formula	space group	case	functional	result
yellow HgI2	Cmc2_1	pressurized to 2 GPa	r2SCAN+D3(BJ)	lowest optical phonon at the zone centre (negative if imaginary) 13.59 cm⁻¹
Cu2ZnHfSe4	I-4	-	PET-OMAD-S (machine-learned potential)	bulk modulus 68 GPa
beta1-Cu3Al	Fm-3m	uniaxial strain ∥ [001]: +2%, transverse dimensions constant	PET-OMAD-S (machine-learned potential)	energy relative to the unstrained cell 1.931 meV/atom; uniaxial stress, positive in tension 2.522 GPa
HfV2N	P4/nmm	-	vdW-DF-cx	formation energy -1.08 eV per atom
PtAg2Cu	Cmmm	constrained to the PtPd2Cu lattice	DFT (r2SCAN)	density of states within about 0.2 eV of the Fermi level 0.306 states/eV per atom; mean Fermi velocity 8.610 10⁵ m/s; Drude plasma energy (mean over directions) 6.942 eV; resistivity times mean free path, ρλ (mean over directions) 9.925 10⁻¹⁶ Ω m²
AlB4N3P2	Cm	-	DFT (LDA)	formation energy -0.70 eV per atom
Hf2InN	P63/mmc	-	hybrid DFT (HSE06)	density of states within about 0.2 eV of the Fermi level 0.302 states/eV per atom
Nb2MoPt	P4/mmm	-	MACE-MPA-0 (machine-learned potential)	volume 16.8 Å³ per atom
ErZrTi2P2	I4mm	-	PET-OMat-S (machine-learned potential)	lowest optical phonon at the zone centre (negative if imaginary) 122.1 cm⁻¹
BaAuZn2	R-3m	constrained to the BaPdZn2 lattice	DFT (r2SCAN)	density of states within about 0.2 eV of the Fermi level 0.638 states/eV per atom; mean Fermi velocity 5.377 10⁵ m/s
AgCuCl6	P312	-	DFT-PBEsol	volume 20.4 Å³ per atom
Ba2PbSrO4	P4/mmm	-	hybrid DFT (HSE06)	volume 19.3 Å³ per atom